Simulation summary

orthorhombic Na3VSe4 (Imm2, #44) (lattice fixed to that of Ag3VSe4) was studied in DFT-PBEsol, where its maximum local spin moment equals 0.181 Bohr magnetons.